Calculated properties

When layered hexagonal (held flat) Ga0.75Sc0.25N with B on 8.33% of the cation sites (stress-free, one quasi-random Ga32Sc12B4N48 cell) is calculated with LDA (remark: not checked against measurements), the energy relative to the wurtzite phase is 241.3 meV per formula unit.